Simulation summary

According to r2SCAN, ordered V3Sn0.5Ge0.5 (Amm2, No. 38) has a states at the Fermi level of 0.73 per eV per atom.
According to r2SCAN, the La-Pd-Ag-Au compound La4PdAgAu2 (R-3m, No. 166) has a states at the Fermi level of 0.88 per eV per atom.
At the r²SCAN+rVV10 level, potassium nickel uranium telluride (KNiUTe3) (Cmcm, No. 63) shows a states at the Fermi level of 0.31 per eV per atom.
At the r2SCAN level, the Mg-Pt-In compound MgPt3In2 (P2/m, No. 10) shows a states at the Fermi level of 0.27 per eV per atom.
According to r²SCAN+U, Sr6Ni2RuO12 (C2/m) has a states at the Fermi level of 0.29 per eV per atom.
At the r2SCAN level, Rh2SiAs (Pmn21, No. 31) shows a states at the Fermi level of 0.15 per eV per atom.
According to r2SCAN, the Ba-Rh-Zn compound BaRhZn3 (Pm-3m, No. 221) has a states at the Fermi level of 0.51 per eV per atom.
At the r2SCAN level, Hf6MnTe2 (P-62m) shows a states at the Fermi level of 0.49 per eV per atom.
At the r2SCAN level, strontium palladium oxide (SrPd2O4) (I41/a, No. 88) shows a states at the Fermi level of 0.34 per eV per atom.
At the r2SCAN level, iron nickel arsenide (FeNi3As2) (P-1, No. 2) shows a states at the Fermi level of 0.53 per eV per atom.
According to r2SCAN, the Pd-Au-Al compound Pd4AuAl (C2/m, No. 12) has a states at the Fermi level of 0.38 per eV per atom.
At the r²SCAN+rVV10 level, Sr3ScHf2As6 (C2/m) shows a states at the Fermi level of 0.22 per eV per atom.
At the r2SCAN level, the Ta-Co compound Ta3Co (Pm-3n, No. 223) shows a states at the Fermi level of 0.50 per eV per atom.
At the r2SCAN level, the Hf-V-Pd compound HfV2Pd9 (P4/mmm, No. 123) shows a states at the Fermi level of 0.46 per eV per atom.
According to r2SCAN, the Sr-Pt-Ag compound Sr4Pt2Ag (Cm, No. 8) has a states at the Fermi level of 0.34 per eV per atom.
At the r2SCAN level, the La-Ni-Rh-Pt compound La3Ni6Rh2Pt (R-3m, No. 166) shows a states at the Fermi level of 0.69 per eV per atom.